First-principles data

## rock-salt HfN (space group Fm-3m), compare: structure
LDA against the same structure results
LDA energy relative to the lower-energy structure reported for its trial: 16 meV/atom